DFT results

orthorhombic SRO by r²SCAN -> enthalpy of formation -2.05 eV/atom
SrV<sub>2</sub>O<sub>5</sub> in Pmmn, No. 59, temperature: 300, mass of: Sr, mass: 24.3 by Boltzmann equation in r2SCAN+U, with Sr's mass set to 24.3 -> mean relative phonon linewidth at 300 K (BTE, r2SCAN+U, one element's mass changed) 1.33 %, interband tunnelling share of the lattice thermal conductivity at 300 K (Boltzmann equation, r²SCAN+U, modified mass for one element) 3.51 %, ratio of four-phonon to total scattering for heat-transporting modes at T = 300 K in an r2SCAN+U BTE calculation with the mass of one atomic species altered 5.3 %, phonon MFP at 50% κ<sub>L</sub> accumulation at 300 K from the r2SCAN+U BTE with the atomic mass of one element modified 26.8 nm